monoclinic C7H6Cu2I2N2 in P2_1/c
functional: r2SCAN+rVV10
electron DOS mass mde: 3.1 m_e
300 K effective density of conduction-band states NC: 1.4e+20 per cm³
energy offset of the second conduction band from the first: 0.00 eV
hole effective mass mh*: 1.4 m_e
mdh*: 6.6 m_e
effective valence band density of states (300 K): 4.3e+20 per cm³

monoclinic HfScY2P4 in P2/m
functional: r²SCAN
DOS at EF with SOC: 0.20 per eV per atom
cohesive energy Ec including the spin-orbit interaction: 5.69 eV atom⁻¹

trigonal Pu2SrCs3Cl9 in P-3m1
functional: r2SCAN+rVV10
Pu spin moment magnitude (with SOC): 5.19 μB
total ms (with SOC): 11.68 μB per formula unit

tetragonal AlNaSi in P4/nmm
functional: r²SCAN
dNN(Al–Si): 2.56 Å
dNN(Na–Si): 3.12 Å